Calculated properties

Q: What does r²SCAN give for the (1 0 0) surface of Al4 Sr1 [I4/mmm] (film thickness 6.6 Å)?
A: The surface energy is 0.9 J/m2.